We ran DFT (r2SCAN) on SnSc2Y (P4/mmm) and found that its Y 4d PDOS per atom integrated over occupied states is 2.3, its occupied Y 4d band center relative to the Fermi level is -1.60 eV, its Sc 3d PDOS per atom integrated over occupied states is 1.8, its occupied Sc 3d band center relative to the Fermi level is -1.17 eV, its Sn 5s PDOS per atom integrated over occupied states is 1.4 and its occupied Sn 5s band center relative to the Fermi level is -7.78 eV.
When Mn2Ru (Fd-3m) is calculated with DFT (r2SCAN), the smallest manganese–manganese separation d_min is 2.41 angstrom and the nearest-neighbour bond length d(Mn–Ru) is 2.83 angstrom.